DFT results

We ran LAK on r²SCAN geometries on an O atom (bonded to 2 Ga and 1 Zn; 3.60 Å from the defect) at interstitial H (charge -1; as a hydroxyl; nearest metals Ga at 2.5 Å, Ga at 2.6 Å, Zn at 2.6 Å, Ga at 2.8 Å and Zn at 2.9 Å) in InGaZnO₄ (amorphous, quench rate = 270 K/ps) (remark: such values missed their lab check; a learned potential made the glass; it may ionize in a larger cell; metals trap two of the electrons, and in HSE06 such forms are almost never as stable as charge +1; the sign means little, as η is near 1) and found that its ¹⁷O C_Q is 3.59 MHz.